We ran r2SCAN+rVV10 on the (110) BaNH surface (Ibam) and found that its surface energy is 0.37 J m-2.

When the GaIn₃Sb₄ system at a strain level of −2 percent is calculated with golden rule with model ε(q) on k·p from HSE with spin-orbit coupling, exact exchange interpolated by composition, the log₁₀ of the direct e-e-h Auger–Meitner coefficient Cn is -26.75 cm⁶/s.

When MgAl2Te4 (P3m1) is calculated with vdW-DF3-opt2, the exfoliation energy is 16.3 meV/Å^2.

We ran r2SCAN+rVV10 on MoGeB (Cmcm) and found that its magnetic moment is 0.00 μB per atom.

When the (110) BaPtSi₃ surface (I4mm) (another cut) is calculated with r2SCAN meta-GGA, the surface energy is 0.91 J m-2.

When La₂IrSi (I4/mmm) (no spin) is calculated with r2SCAN+rVV10, the formation energy is -0.51 eV/atom.

When 6-nm-thick Sr-doped Ga₁₈In₁₈N₃₆ is calculated with VASP (HSE06 on PBE+U geometries), the Et − Ev is 0.8182 eV, the electron capture barrier ΔEb is 0.0597 eV, the common logarithm of the Shockley–Read–Hall recombination lifetime is -9.32 s and the log₁₀ η_IQE (J = 10 A/cm²) is -2.20 %.

When PtTeS (P31c) is calculated with HSE06 hybrid DFT, the theoretical smallest valence-to-conduction band separation at the same k-point is 0.72 eV.

When the (001) CaLaRh₂Ge₂ surface (Pmma) is calculated with r2SCAN meta-GGA, the surface energy is 0.47 J m-2.

We ran r2SCAN meta-GGA on Ta₄N₅ (I4/m) and found that its atomic volume is 11.2 Å3/atom.

We ran GGA-PBE on the (11-21) BaAuSi surface (P-6m2) and found that its work function is 2.92 eV.

We ran learned potential, on a structure that it relaxed and DFT didn't on the (001) ThCr2Si2-type LaCo₂Si₂ surface and found that its E_ads(N) from an ML potential on its own relaxed geometry without DFT relaxation is -1.50 eV.

When Hf₂Pb (P4/nmm) is calculated with r2SCAN+rVV10, the theoretical band gap is 0.00 eV.

We ran RPBE on the (110) Co₃B surface (Pnma) and found that its energy of nitrogen adsorption with the revised Perdew–Burke–Ernzerhof (RPBE) functional is -0.64 eV, its energy of oxygen adsorption with the revised Perdew–Burke–Ernzerhof (RPBE) functional is -0.81 eV and its RPBE adsorption energy difference E_ads(N) − E_ads(O) is 0.17 eV.

We ran our DFT code (LDA, charged gate) on H|Si1Ge1|H at −2.8% strain with 12×10¹² electrons per cm² and found that its band gap change due to the Stark effect is -58 meV and its capacitance-equivalent thickness t_CET is 1.63 nm.

When Ca2(PF6)2ClF (P-1) is calculated with r2SCAN meta-GGA, the atomic volume is 13.2 Å3/atom.

We ran our DFT code (PBEsol) on Cu: the Cu(111) surface with 2 Si and 2 H added, structure 9da2ca and found that its relative energy (starting structure = 0) is 0.45 eV.

We ran VASP (PBEsol with hybrid band edges) on Si:B ([B] = 10^20.4 cm⁻³) grown at 1200 °C and found that its log10 of the p-type carrier density in 1/cm³ is 20.40, its log10 concentration at the solubility limit (at./cm³) is 19.95 and its dopant chemical potential relative to saturation is 0.274 eV.

We ran our DFT code (PBEsol) on GaSb: GaSb with 2 Si added, and 1 Ga and 2 Sb removed, in charge state −2, structure 774af5 and found that its relative energy (starting structure = 0) is -0.09 eV.

When the Au₃Pd overlayer on Pd-covered Re(0001) held at 150 °C is calculated with RPBE, the energy of the most favorable exchange with the second layer is 0.54 eV and the Ead of CO is -0.596 eV.

When the (010) K₄Li₂BiSb surface (Pmma) is calculated with HSE06, with the vacuum from r2SCAN+rVV10, the HSE06 E_vac − E_VBM at the most stable surface is 2.75 eV and the HSE06 electron affinity is 1.41 eV.

When AgAuBe₆₈ (P-6) is calculated with r2SCAN meta-GGA, the magnetic moment is 0.00 μB per atom.

We ran r2SCAN meta-GGA on H at an interstitial site (Hᵢ) in SmPdAl (P-62m) (remark: 4f moments left out) and found that its binding energy for single-H insertion is 0.29 eV, its partial atomic volume of a single added H atom is 4.6 Å3 and its H-induced change in net cell magnetic moment (one atom added) is 0.80 μ_B.

We ran effective-mass theory with HSE06 parameters and dopant level on germanium-doped GaAs with a dopant concentration of 2×10¹³ cm⁻³ under an applied strain of +0.6% (remark: the next with an even envelope) and found that its energy difference between the ground state and the next level is 20.1 meV.